rutile TiO2 (space group P42/mnm), F on O's site next to F on O's site, charge 0, spin 1, about C2 symmetry, nucleus: Ti with 6 O at 2.00 to 2.03 Å, with the most spin, mean of 2 alike by DD-PBE0 on HSE06 geometries (remark: hardly checked against measurements for such a metal; the orbital term is left out, and may be large) → ⁴⁷Ti anisotropic hyperfine coupling b (A∥ = a + 2b) 5.18 MHz